DFT results

crystal & space group & case & functional & remark & result \\
\hline
rhombohedral Zn13Al2 & R-3m, #166 & neutral Al interstitial, 30-site supercell & r2SCAN+D4 & - & density of states within about 0.4 eV of the Fermi energy 0.221 states/eV per atom \\
δ-Sb2Te & - & - & HISS & - & density of states within about 0.4 eV of the Fermi energy 0.102 states/eV per atom \\
trigonal In2GeSTe2 & P3m1, #156 & neutral Te-on-S antisite defect, 24-site supercell & r2SCAN+SOC & - & density of states within about 0.4 eV of the Fermi energy 0.326 states/eV per atom \\
tetragonal MgPt2Ga & I4/mmm, #139 & substitutional Cd impurity at the Mg site, 1 out of 8 & r2SCAN+D3(BJ) & - & density of states within about 0.4 eV of the Fermi energy 0.238 states/eV per atom \\
trigonal AuCuInSn3 & P3m1, #156 & neutral vacancy on the Au sublattice (next to 1 Au, 1 In and 6 Sn), 36-site supercell & r2SCAN+SOC & - & density of states within about 0.4 eV of the Fermi energy 0.395 states/eV per atom \\
Ca2Ir2InSn3 & Cm & - & r2SCAN & - & density of states within about 0.4 eV of the Fermi energy 0.379 states/eV per atom \\
CrTaC2 & R-3m & Mn substituting for Cr, 25% Mn & HSE06 & - & density of states within about 0.4 eV of the Fermi energy 0.162 states/eV per atom; DOS spin polarization near EF -16.72 %; total magnetization of the cell 10.3 Bohr magnetons; largest on-site spin moment 3.044 Bohr magnetons \\
triclinic Ag3Zn4Al4 & P-1, #2 & neutral vacancy on the Ag sublattice (next to 2 Ag, 5 Al and 5 Zn), 33-site supercell & PBEsol & - & density of states within about 0.4 eV of the Fermi energy 0.318 states/eV per atom \\
tetragonal Sr2Pt4NiGe3 & P-4m2, #115 & - & PBEsol & - & density of states within about 0.4 eV of the Fermi energy 0.710 states/eV per atom; Voigt–Reuss–Hill shear modulus 23.25 GPa; polycrystalline Young's modulus (Hill) 65.54 GPa; C11 162.0 GPa; C12 72.19 GPa; C13 118.9 GPa \\
hexagonal Y2Fe3Si & P63/mmc, #194 & substitutional Ti impurity at the Y site, 1 out of 12 & PBEsol & doubtful & density of states within about 0.4 eV of the Fermi energy 0.843 states/eV per atom; DOS spin polarization near EF -18.66 %; total magnetization of the cell 23.76 Bohr magnetons; largest on-site spin moment 1.621 Bohr magnetons \\
Mg3Sc2Ru & P4/mmm & - & LDA & - & density of states within about 0.4 eV of the Fermi energy 0.482 states/eV per atom \\
Ni17Si & P-6m2 & far pair & LDA & - & density of states within about 0.4 eV of the Fermi energy 1.601 states/eV per atom; DOS spin polarization near EF -47.36 %; total magnetization of the cell 15.82 Bohr magnetons; largest on-site spin moment 0.606 Bohr magnetons \\
orthorhombic NbPdSi & Pnma, #62 & substitutional vanadium impurity at the Nb site, 25% V-doped & LAK & - & density of states within about 0.4 eV of the Fermi energy 0.559 states/eV per atom \\
L12 Ni3Fe & - & substitutional Bi impurity at the Ni site, 1 out of 24 & r2SCAN & - & density of states within about 0.4 eV of the Fermi energy 0.730 states/eV per atom; DOS spin polarization near EF -61.52 %; largest on-site spin moment 3.162 Bohr magnetons \\
hexagonal ScIr6Si4 & P-6m2, #187 & - & r2SCAN+rVV10 & - & density of states within about 0.4 eV of the Fermi energy 0.319 states/eV per atom \\
trigonal MoN & P31c, #159 & substitutional Zn impurity at the Mo site (site 1 of 2), 1 out of 24 & HSE06 & - & density of states within about 0.4 eV of the Fermi energy 0.264 states/eV per atom \\
monoclinic TiNi3Si4 & Pm, #6 & - & vdW-DF2 & - & density of states within about 0.4 eV of the Fermi energy 0.538 states/eV per atom \\
cubic PdCuZn2 & Fm-3m, #225 & - & PBEsol & - & density of states within about 0.4 eV of the Fermi energy 0.313 states/eV per atom \\
Co4AsSb3 & Pmm2 & Bi substituting for Sb (site 2 of 3), 1 in 12 & r2SCAN+rVV10 & - & density of states within about 0.4 eV of the Fermi energy 0.650 states/eV per atom \\
orthorhombic CrPd5Ru3 & Imm2, #44 & - & WC & - & density of states within about 0.4 eV of the Fermi energy 1.077 states/eV per atom \\
tetragonal MgY2Ni & P4/mmm, #123 & substitutional Al impurity at the Ni site, 25% Al-doped & TM & - & density of states within about 0.4 eV of the Fermi energy 0.814 states/eV per atom \\
orthorhombic Ba3Ge2Si2 & Immm, #71 & neutral Ge interstitial, 35-site supercell & r2SCAN+SOC & - & density of states within about 0.4 eV of the Fermi energy 0.416 states/eV per atom \\
rhombohedral Ni2AuSn4 & R-3m, #166 & substitutional Cd impurity at the Au site, 1 out of 4 & SOGGA & - & density of states within about 0.4 eV of the Fermi energy 0.394 states/eV per atom \\
1T-NbS2 & P-3m1 & Ge substituting for S, 1 in 18 & r2SCAN & - & density of states within about 0.4 eV of the Fermi energy 0.502 states/eV per atom \\